Computed values

- TaPt6Pb in Amm2, +0.5% biaxial strain in the (100) plane: DFT (r2SCAN) maximum first-shell bond length around platinum 3.138 Å, strain component in the direction normal to (100) -0.583 %